DFT results

crystal  system  functional  remark  result
wurtzite-type GaN with boron substituted on 4.17% of the cation sites  (0001) epitaxial film, -2% biaxial strain, alloy modeled by one Ga46B2N48 SQS  r2SCAN+rVV10  -  cell volume per cation 21.40 Å³; c/a ratio 1.679; mean dimensionless internal parameter, u 0.3716; σ∥ (mean in-plane stress, tensile positive) -10.0 GPa
amorphous Si3N4 with 4.3 NH2 and 4.3 NH per nm²  reaction [C5H7O2]* + Ti(NMe2)4 → NMe2* + [C5H7O2]Ti(NMe2)3 (Ti(NMe2)4 = tetrakis(dimethylamido)titanium) at a full inhibitor layer of acetylacetone (enol) (bound by Hacac + NH2* → C5H7O2* + NH3; 3.4 per nm²), 1.16 nm² cell  rev-vdW-DF2//r2SCAN+rVV10  not checked against measurements; from a constrained structure, not a true saddle; its edge-sharing tetrahedra may be unusually reactive; one patch of a glass that a learned potential made; the slab has a lower form  TS energy relative to separated reactants 4.77 eV; activation energy Ea referenced to the adsorbed state 5.44 eV